r²SCAN+U run on VCuO2 (C2/m) (remark: the magnetic order is undecided) finished: maximum magnetic moment on an individual atom = 1.52 Bohr magnetons, magnetic polarization J = 0.00 T
r2SCAN meta-GGA run on CeFeGe2 (P21/m) (remark: the magnetic order is undecided) finished: maximum magnetic moment on an individual atom = 2.75 Bohr magnetons, magnetic polarization J = 0.40 T, absolute value of the spin polarization at EF = 25 %
r2SCAN meta-GGA run on CoFe4As4 (I4/m) finished: maximum magnetic moment on an individual atom = 2.55 Bohr magnetons, magnetic polarization J = 1.01 T, absolute value of the spin polarization at EF = 28 %, magnetic energy difference ΔE = E_other − EFM (lowest-energy other order) = 11.3 meV per magnetic atom
r²SCAN+U run on MoSc3O6 (R-3) finished: maximum magnetic moment on an individual atom = 1.74 Bohr magnetons, magnetic polarization J = 0.00 T, magnetic energy difference ΔE = E_other − EFM (lowest-energy other order) = -2 meV per magnetic atom
r²SCAN+U run on W2Mg3O10 (P-1) (remark: the magnetic order is undecided) finished: maximum magnetic moment on an individual atom = 0.40 Bohr magnetons, magnetic polarization J = 0.07 T, absolute value of the spin polarization at EF = 100 %, magnetic energy difference ΔE = E_other − EFM (lowest-energy other order) = 0.0 meV per magnetic atom
r²SCAN+rVV10 run on La23EuCu23ZnBi32 (P1) (remark: the magnetic order is undecided) finished: maximum magnetic moment on an individual atom = 6.82 Bohr magnetons, magnetic polarization J = 0.04 T, magnetic energy difference ΔE = E_other − EFM (lowest-energy other order) = 0.0 meV per magnetic atom
r2SCAN meta-GGA run on Al3NiFe3Mn (R-3m) finished: maximum magnetic moment on an individual atom = 3.00 Bohr magnetons, magnetic polarization J = 0.68 T, absolute value of the spin polarization at EF = 15 %, magnetic energy difference ΔE = E_other − EFM (lowest-energy other order) = -19 meV per magnetic atom
r2SCAN meta-GGA run on W3Ba4O12 (R-3m) finished: maximum magnetic moment on an individual atom = 0.50 Bohr magnetons, magnetic polarization J = 0.00 T, absolute value of the spin polarization at EF = 0.00 %, magnetic energy difference ΔE = E_other − EFM (lowest-energy other order) = -10 meV per magnetic atom
r2SCAN meta-GGA run on PtIrCo2 (Cmcm) finished: maximum magnetic moment on an individual atom = 2.17 Bohr magnetons, magnetic polarization J = 1.20 T, absolute value of the spin polarization at EF = 17 %, magnetic energy difference ΔE = E_other − EFM (lowest-energy other order) = 68 meV per magnetic atom
r2SCAN meta-GGA run on Pt2Zr3N2 (R-3m) finished: maximum magnetic moment on an individual atom = 0.14 Bohr magnetons, magnetic polarization J = 0.10 T, absolute value of the spin polarization at EF = 17 %, magnetic energy difference ΔE = E_other − EFM (lowest-energy other order) = 4.7 meV per magnetic atom
r²SCAN+U run on TaUO5 (Pbcm) finished: maximum magnetic moment on an individual atom = 0.88 Bohr magnetons, magnetic polarization J = 0.00 T, magnetic energy difference ΔE = E_other − EFM (lowest-energy other order) = -11 meV per magnetic atom
r2SCAN meta-GGA run on Ir2Ba7O12 (R32) finished: maximum magnetic moment on an individual atom = 0.81 Bohr magnetons, magnetic polarization J = 0.00 T, magnetic energy difference ΔE = E_other − EFM (lowest-energy other order) = -3 meV per magnetic atom
r2SCAN meta-GGA run on Au3Ir10Ni5 (P-3m1) (remark: the magnetic order is undecided) finished: maximum magnetic moment on an individual atom = 0.70 Bohr magnetons, magnetic polarization J = 0.11 T, absolute value of the spin polarization at EF = 9 %, magnetic energy difference ΔE = E_other − EFM (lowest-energy other order) = -2 meV per magnetic atom
r2SCAN meta-GGA run on NiSr2Si2 (P2_1/m) (remark: the magnetic order is undecided) finished: maximum magnetic moment on an individual atom = 0.27 Bohr magnetons, magnetic polarization J = 0.00 T, absolute value of the spin polarization at EF = 0.00 %, magnetic energy difference ΔE = E_other − EFM (lowest-energy other order) = -1 meV per magnetic atom
r2SCAN meta-GGA run on Hf3Ti5Al (P-62c) finished: maximum magnetic moment on an individual atom = 0.71 Bohr magnetons, magnetic polarization J = 0.09 T, absolute value of the spin polarization at EF = 8 %
r²SCAN+U run on Mo7CoK16O32 (Pm) (remark: the magnetic order is undecided) finished: maximum magnetic moment on an individual atom = 0.54 Bohr magnetons, magnetic polarization J = 0.01 T, magnetic energy difference ΔE = E_other − EFM (lowest-energy other order) = 0.0 meV per magnetic atom
r²SCAN+rVV10 run on Cr3Al7Te14 (P3) (remark: the magnetic order is undecided) finished: maximum magnetic moment on an individual atom = 3.61 Bohr magnetons, magnetic polarization J = 0.18 T, absolute value of the spin polarization at EF = 100 %, magnetic energy difference ΔE = E_other − EFM (lowest-energy other order) = 1 meV per magnetic atom
r2SCAN meta-GGA run on FeSi23O47F (P1) (remark: the magnetic order is undecided) finished: maximum magnetic moment on an individual atom = 3.65 Bohr magnetons, magnetic polarization J = 0.06 T, magnetic energy difference ΔE = E_other − EFM (lowest-energy other order) = 0.0 meV per magnetic atom
r2SCAN meta-GGA run on RhCo2 (C2/m) finished: maximum magnetic moment on an individual atom = 2.15 Bohr magnetons, magnetic polarization J = 1.57 T, absolute value of the spin polarization at EF = 61 %, magnetic energy difference ΔE = E_other − EFM (lowest-energy other order) = 70 meV per magnetic atom
r2SCAN meta-GGA run on In9Cd5Ni21Sb7 (P-6) (remark: the magnetic order is undecided) finished: maximum magnetic moment on an individual atom = 0.11 Bohr magnetons, magnetic polarization J = 0.03 T, absolute value of the spin polarization at EF = 18 %
r2SCAN meta-GGA run on Ag3SrF6 (Cmmm) finished: maximum magnetic moment on an individual atom = 0.46 Bohr magnetons, magnetic polarization J = 0.00 T, magnetic energy difference ΔE = E_other − EFM (lowest-energy other order) = -1 meV per magnetic atom
r²SCAN+rVV10 run on In31MnAs31Se (Cm) finished: maximum magnetic moment on an individual atom = 4.16 Bohr magnetons, magnetic polarization J = 0.00 T, magnetic energy difference ΔE = E_other − EFM (lowest-energy other order) = -2 meV per magnetic atom
r2SCAN meta-GGA run on Ru8Ag8O27 (P-4m2) finished: maximum magnetic moment on an individual atom = 1.14 Bohr magnetons, magnetic polarization J = 0.00 T, absolute value of the spin polarization at EF = 0.00 %, magnetic energy difference ΔE = E_other − EFM (lowest-energy other order) = -23 meV per magnetic atom
r2SCAN meta-GGA run on AlTiIr2 (I4/mmm) (remark: the magnetic order is undecided) finished: maximum magnetic moment on an individual atom = 0.31 Bohr magnetons, magnetic polarization J = 0.16 T, absolute value of the spin polarization at EF = 0.00 %, magnetic energy difference ΔE = E_other − EFM (lowest-energy other order) = 4 meV per magnetic atom